Simulation summary

## CuHgZn intermetallic (space group Imma, #74)
r2SCAN+rVV10 results
bulk modulus B_0: 107 GPa

## Al4Ge3O12 (space group C2/m, #12)
r2SCAN meta-GGA results
bulk modulus B_0: 208 GPa